DFT results

compound	symmetry	system	functional	remark	result
3C-SiC	F-43m	interstitial Al, charge +3, no free-carrier scattering, 1e20 defects/cm³	r2SCAN + T-matrix and Boltzmann transport	this method missed its lab check on dopants that give free carriers; the defect's scattering is probably a little low	mean defect scattering rate of 2 THz phonons 0.13 ns⁻¹; mean defect scattering rate of 3 THz phonons 0.76 ns⁻¹; mean defect scattering rate of 4 THz phonons 2.8 ns⁻¹; mean defect scattering rate of 6 THz phonons 20 ns⁻¹; mean defect scattering rate of 8 THz phonons 120 ns⁻¹; mean defect scattering rate of 12 THz phonons 200 ns⁻¹
Si(001)-(2×1):H surface, apart from the reacting sites	-	reaction GeH2(g) → GeH2* (addition to dangling bonds; the Ge atom bridges the two sites) at the two atoms of one dimer (bare Si and bare Si), in-plane supercell area 2.36 nm²	HSE06-D3(BJ)//r2SCAN+rVV10	not checked against measurements; one of the step's bonds has already formed	adsorption energy prior to reaction, negative for binding -2.09 eV
amorphous indium zinc oxide (2:1 In:Zn) with one O replaced by Cl	-	charge -1, as a chloride ion, with two electrons trapped near it, with Cl bonded to Zn at 2.35 Å, In at 2.47 Å, In at 2.82 Å	r2SCAN meta-GGA	a learned potential made the glass; in a larger cell the conduction band may take its electrons	harmonic wavenumber of the highest localised defect vibration (host immobilised) 264 cm-1; Bader charge q_Bader of that Cl -0.66 e
non-crystalline Si₃N₄ with 4.3 NH₂ and 4.3 NH groups per square nanometre and MoO₂Br grafted onto N by reaction of MoO₂Br₂ with a surface N-H group (HBr released)	-	H2 adsorbed, in-plane cell area 1.16 nm²	transition-state theory on rev-vdW-DF2//r2SCAN+rVV10	not checked against measurements; one patch of a glass that a learned potential made; the precursor's own reaction is doubtful; the slab has a lower form	k_B T² d ln k_des/dT for molecular desorption at 250 °C 0.02 eV; log10 of the molecular desorption rate constant in s⁻¹ at 150 °C 12.6; log10 of the molecular desorption rate constant in s⁻¹ at 250 °C 12.7; log10 of the molecular desorption rate constant in s⁻¹ at 350 °C 12.7; log10 of the molecular desorption rate constant in s⁻¹ at 450 °C 12.7